Nb2N (space group P-31m), Ru migration by the vacancy mechanism, on Nb's site, paired with a vacancy of Nb / PBEsol on r2SCAN geometries (remark: not checked against measurements; a structure wasn't relaxed in its final electronic state; activation energies built on it missed their lab check) / in-plane migration barrier, (001) plane 3.20 eV / upper limit on the migration energy for diffusion in all three dimensions 3.73 eV / maximum saddle-point energy of the dopant-moving jumps, with the lowest dopant–vacancy pair as zero 3.20 eV
zinc blende Si0.5Ge0.5 (space group F-43m, No. 216), migration of the Sb interstitial, an ordered alloy, path: the lowest for long-range travel within one plane, charge -1 / HSE06 (remark: not checked against measurements) / migration energy 0.93 eV
bcc Mo, diffusion of Mo-site Al via Mo vacancies, path: the lowest for long-range travel / r2SCAN / migration energy 1.55 eV
Ti (space group P63/mmc, No. 194), migration of the Co interstitial / r2SCAN (remark: not checked against measurements; a lower path may be missing; activation energies built on it missed their lab check) / diffusion barrier along [001] 0.14 eV / upper limit on the migration energy for diffusion in all three dimensions 0.20 eV
zinc-blende InP (space group F-43m), Al migration by the vacancy mechanism, path: the lowest for long-range travel, on In's site, paired with a vacancy of In, charge -3 / HSE06 / migration energy 2.21 eV
WC (space group P-6m2), Ni migration by the interstitial mechanism / HSE06 on r2SCAN geometries (remark: not checked against measurements; a hybrid on so coarse a k-mesh is unreliable in a metal) / in-plane migration barrier, (001) plane 4.06 eV
monoclinic Ga2O3, migration of the C interstitial, path: the lowest for long-range travel along one line, charge 0 / PBEsol (remark: not checked against measurements) / migration energy 1.67 eV / migration volume (positive if pressure raises the barrier) 2.2 Å^3 / biaxial strain sensitivity of the activation energy for migration, (001) plane, tension positive 9 meV/% / slope of the hopping barrier versus tensile strain for uniaxial loading along [100] 61 meV/%
diffusion of the interstitial H in bulk diamond-cubic Si, in the +1 charge state / HSE06 (remark: not checked against measurements; no finite-size charge correction) / Em 0.50 eV
Ta2N (space group P-31m), Al migration by the interstitial mechanism / RPBE on r2SCAN geometries (remark: not checked against measurements) / in-plane migration barrier, (001) plane 1.57 eV / barrier to long-range 3D migration 2.17 eV / highest saddle-point energy along the Al diffusion path relative to bulk Al 7.63 eV / true interstitial energy above the ground-state configuration on a host lattice site 0.16 eV / diffusion barrier between interstitial sites, excluding paths that rest on a host atom's site 1.41 eV
Al3Li (space group Pm-3m, No. 221), V_Al / RPBE (remark: the same calculation in r2SCAN missed its lab check on diffusion in compounds; its lowest form is Li vacancy plus Li on Al's site) / migration energy 0.67 eV / activation energy for diffusion (formation + migration), stoichiometric crystal at 300 °C 1.49 eV / saddle-point energy relative to the unreconstructed defect 0.62 eV
diffusion of the Al vacancy along the metastable form of the coincidence interface of IrAl(110) with O-terminated α-quartz SiO2(0001), 10:6 coincidence cell, rotation angle 0°, SiO2 strained by 1.4% and -0.6% / RPBE (remark: the same calculation in r2SCAN missed its lab check; an idealized interface; the clean interface may be only metastable) / diffusion barrier along [001] 2.95 eV / diffusion barrier along [1-10] 2.77 eV / minimum migration barrier over directions, relative to the bulk value 0.55 eV / migration barrier in the easiest direction minus the bulk's, plus the segregation energy 1.32 eV
diffusion of the Si self-interstitial in bulk Pnma NiSi / RPBE+D4 (remark: the same calculation in r2SCAN missed its lab check; the defect's lowest form includes an antisite, and might come apart) / Em 1.06 eV
Ru (space group P63/mmc), Ag migration by the vacancy mechanism, on Ru's site, paired with a vacancy of Ru / RPBE on r2SCAN geometries (remark: not checked against measurements) / in-plane migration barrier, (001) plane 2.12 eV / upper limit on the migration energy for diffusion in all three dimensions 2.15 eV / maximum saddle-point energy of the dopant-moving jumps, with the lowest dopant–vacancy pair as zero 1.28 eV / solute–vacancy binding energy (positive = attractive) 0.41 eV
m-HfO2, migration of the Pd interstitial, path: the lowest for long-range travel within one plane, charge +2 / PBEsol (remark: not checked against measurements) / migration energy 3.66 eV / migration volume (positive if pressure raises the barrier) 13.8 Å^3 / biaxial strain sensitivity of the activation energy for migration, (001) plane, tension positive 135 meV/% / slope of the hopping barrier versus tensile strain for uniaxial loading along [100] -34 meV/%
diffusion of the Al self-interstitial along the Σ9 (221)[1-10] symmetric tilt grain boundary in CsCl-type RuAl / r2SCAN (remark: not checked against measurements; a path might leave an antisite behind; may depend on the cell's width) / diffusion barrier along [1-10] 2.71 eV
diffusion of the Si vacancy in bulk NiSi2 / PBEsol (remark: the same calculation in r2SCAN missed its lab check) / Em 1.25 eV
ZrB2 (space group P6/mmm, No. 191), vacancy-mediated Mo diffusion, occupying the Zr lattice site, associated with a missing Zr atom / r2SCAN (remark: not checked against measurements; activation energies built on it missed their lab check) / in-plane migration barrier, (001) plane 6.34 eV / upper limit on the migration energy for diffusion in all three dimensions 8.41 eV / maximum saddle-point energy of the dopant-moving jumps, with the lowest dopant–vacancy pair as zero 6.34 eV
Cu (space group Fm-3m, No. 225), vacancy-mediated Ni diffusion, occupying the Cu lattice site, associated with a missing Cu atom / RPBE on r2SCAN geometries (remark: not checked against measurements) / barrier to long-range 3D migration 0.99 eV / maximum saddle-point energy of the dopant-moving jumps, with the lowest dopant–vacancy pair as zero 0.99 eV / solute–vacancy binding energy (positive = attractive) 0.00 eV
the W adatom on Si-terminated W5Si3-type W5Si3(100), ideal cut, lowest-energy termination / PBEsol (remark: the same calculation in r2SCAN missed its lab check on pure metals' adatoms) / diffusion barrier Em along [001] 1.57 eV / total activation energy of diffusion (E_form + E_mig) in the [001] direction, stoichiometric crystal at 300 °C 2.37 eV
Al adatom on Al-terminated D023 Al3Zr(103), most stable termination, unreconstructed / RPBE (remark: the same calculation in r2SCAN missed its lab check on pure metals' adatoms; this ideal face wouldn't be stable in equilibrium) / diffusion barrier Em along [010] 0.61 eV / ΔE_mig (∥ [010], relative to lowest metastable state on path) 0.47 eV / diffusion barrier Em perpendicular to [010] 0.96 eV
diffusion of the Al self-interstitial along the metastable form of the coincidence interface of NiAl(110) with N-terminated wurtzite AlN(000-1), 8:11 coincidence cell, rotation angle 12.4°, AlN strained by 3.7% and -2.7% / r2SCAN (remark: this method missed its lab check; an idealized interface; the defect's lowest form includes an antisite, and might come apart; a path might leave an antisite behind; the clean interface may be only metastable) / diffusion barrier along [1-10] 1.60 eV
bcc W, diffusion of W-site Ag via W vacancies, path: the lowest for long-range travel / RPBE / migration energy 1.71 eV
WSi2 (space group I4/mmm, No. 139), vacancy-mediated Ni diffusion, occupying the Si lattice site, associated with a missing Si atom / optB86b-vdW on r2SCAN geometries (remark: not checked against measurements; a lower, disordered structure isn't counted; activation energies built on it missed their lab check) / in-plane migration barrier, (001) plane 0.50 eV / upper limit on the migration energy for diffusion in all three dimensions 2.17 eV / maximum saddle-point energy of the dopant-moving jumps, with the lowest dopant–vacancy pair as zero 0.50 eV
RhSi (space group Pnma), interstitial Rh / RPBE (remark: the same calculation in r2SCAN missed its lab check on diffusion in compounds) / migration barrier along b 0.86 eV / b-axis diffusion activation energy, E_f + Em, stoichiometric crystal at 300 °C 3.88 eV
LaSi2 (space group I41/amd, No. 141), V_La–V_Si complex / PBEsol (remark: the same calculation in r2SCAN missed its lab check on diffusion in compounds; a lower path may exist) / migration barrier in the basal plane 1.93 eV / activation enthalpy of diffusion perpendicular to c, ΔHf + ΔHm, at stoichiometry and 300 °C 3.87 eV / activation energy for migration along [001] 1.93 eV / activation energy for diffusion along c (formation + migration), stoichiometric crystal at 300 °C 3.87 eV
TaSi2 (space group P6222, No. 180), vacancy-mediated Co diffusion, occupying the Ta lattice site, associated with a missing Ta atom / r2SCAN (remark: not checked against measurements; an upper bound; a lower path may be missing; activation energies built on it missed their lab check) / diffusion barrier along [001] 5.35 eV / upper limit on the migration energy for diffusion in all three dimensions 5.63 eV / maximum saddle-point energy of the dopant-moving jumps, with the lowest dopant–vacancy pair as zero 2.94 eV
silicon adatom on a (101)-oriented, Si/Ti-terminated surface of FeB-structure TiSi, most stable termination, unreconstructed / PBEsol (remark: the same calculation in r2SCAN missed its lab check on pure metals' adatoms) / diffusion barrier Em along [010] 0.79 eV / total activation energy of diffusion (E_form + E_mig) in the [010] direction, stoichiometric crystal at 300 °C 1.07 eV / ΔE_mig (∥ [010], relative to lowest metastable state on path) 0.71 eV / diffusion barrier Em perpendicular to [010] 1.69 eV / Q⊥ (E_f + Em) for diffusion perpendicular to [010], stoichiometric crystal at 300 °C 1.98 eV
atomic Rh adsorbed on the Al-terminated (111) facet of RhAl (structure type CsCl), most stable termination, unreconstructed / r2SCAN (remark: this method missed its lab check on pure metals' adatoms; this ideal face wouldn't be stable in equilibrium) / migration energy 2.13 eV / activation energy for diffusion (formation + migration), stoichiometric crystal at 300 °C 2.41 eV
rutile SnO2, diffusion of O-site N via O vacancies, path: the lowest for long-range travel along one line, charge +1 / PBEsol (remark: not checked against measurements) / migration energy 1.80 eV
Al3Hf (space group I4/mmm, No. 139), Hf_Al-V_Al pair, Al3Ti-type structure / RPBE (remark: the same calculation in r2SCAN missed its lab check on diffusion in compounds; its lowest form is Hf vacancy plus 2 × Hf on Al's site) / migration barrier in the basal plane 1.66 eV / activation enthalpy of diffusion perpendicular to c, ΔHf + ΔHm, at stoichiometry and 300 °C 3.97 eV / activated-state energy for defect transport parallel to the basal plane, measured from the unreconstructed structure 1.22 eV / activation energy for migration along [001] 1.92 eV / activation energy for diffusion along c (formation + migration), stoichiometric crystal at 300 °C 4.23 eV / c-direction migration barrier Em (reference: lowest metastable intermediate on the path) 1.49 eV
HfN (space group Fm-3m, No. 225), vacancy-mediated Al diffusion, occupying the Hf lattice site, associated with a missing Hf atom / PBEsol on r2SCAN geometries (remark: not checked against measurements; activation energies built on it missed their lab check) / barrier to long-range 3D migration 4.47 eV / maximum saddle-point energy of the dopant-moving jumps, with the lowest dopant–vacancy pair as zero 2.09 eV
diffusion of the Mo vacancy along the coincidence interface of tetragonal MoSi2(110) with Ta-terminated WC-type TaN(0001), matched at 4:9 surface cells, rotated by 0.1°, TaN strained by 2.8% and 2.5% / RPBE (remark: the same calculation in r2SCAN missed its lab check; an idealized interface) / diffusion barrier along [-111] 3.56 eV / migration energy barrier for the in-plane direction perpendicular to [-111] 3.56 eV / minimum migration barrier over directions, relative to the bulk value -1.77 eV / migration barrier in the easiest direction minus the bulk's, plus the segregation energy -3.91 eV